DFT results

transition-state theory on HSE06-D3(BJ)//r²SCAN+rVV10 gives the etch step (*Ge)SiH2Cl + HCl(g) → *GeH + SiH2Cl2(g) (HCl breaking the last Si-Ge back bond) on (111)-oriented germanium in which every top surface atom carries one H atom (1.25 nm² supercell) (remark: r2SCAN+rVV10 missed its lab check on barriers) a log10 of the rate of crossing the barrier in s⁻¹ (from the gas at 1 Torr, per free site, 25 °C) of -18.9, a log10 of the rate of crossing the barrier in s⁻¹ (from the gas at 1 Torr, per free site, 250 °C) of -9.7, a log10 of the rate of crossing the barrier in s⁻¹ (from the gas at 1 Torr, per free site, 600 °C) of -4.7, a log10 of the rate constant of crossing the barrier in s⁻¹ (from the adsorbed state, 25 °C) of -13.6 and a log10 of the rate constant of crossing the barrier in s⁻¹ (from the adsorbed state, 250 °C) of -2.9.
transition-state theory on RPBE//r²SCAN+rVV10 gives the reaction C2H4(g) → C2H4* (addition to dangling bonds; one C atom bonds to each site) at the two atoms of the upper terrace's last dimer (bare Si and bare Si) on H-covered Si(001)-(2×1) with rebonded SB step edges, apart from the reacting sites (surface cell area 4.73 nm²) (remark: r2SCAN+rVV10 missed its lab check on barriers) a log10 of the rate of crossing the barrier in s⁻¹ (from the gas at 1 Torr, per free site, 400 °C) of 1.4, a log10 of the rate of crossing the barrier in s⁻¹ (from the gas at 1 Torr, per free site, 600 °C) of 1.5, a log10 of the rate of crossing the barrier in s⁻¹ (from the gas at 1 Torr, per free site, 800 °C) of 1.6 and a log10 of the rate of crossing the barrier in s⁻¹ (from the gas at 1 Torr, per free site, 1000 °C) of 1.8.
transition-state theory on rev-vdW-DF2//r²SCAN+rVV10 predicts that the reaction B-O-H* + InMe3 → B-O-InMe2* + CH4 (next cycle's ligand exchange; following O-H* + BCl3 → O-BCl2* + HCl and then O-BCl2* + H2O → O-BCl(OH)* + HCl and then O-BCl(OH)* + H2O → O-B(OH)2* + HCl; the grafted B is bonded to one O of the surface) on (101) surface of α-cristobalite SiO2 with 4.9 Q³ silanols per nm² (1.63 nm² surface cell) (remark: r2SCAN+rVV10 missed its lab check on barriers) has a log10 of the rate of crossing the barrier in s⁻¹ (from the gas at 1 Torr, per free site, 100 °C) of 1.3, a log10 of the rate of crossing the barrier in s⁻¹ (from the gas at 1 Torr, per free site, 200 °C) of 0.9, a log10 of the rate of crossing the barrier in s⁻¹ (from the gas at 1 Torr, per free site, 300 °C) of 0.7, a log10 of the rate of crossing the barrier in s⁻¹ (from the gas at 1 Torr, per free site, 400 °C) of 0.6, a log10 of the rate constant of crossing the barrier in s⁻¹ (from the adsorbed state, 100 °C) of 6.1 and a log10 of the rate constant of crossing the barrier in s⁻¹ (from the adsorbed state, 200 °C) of 7.5.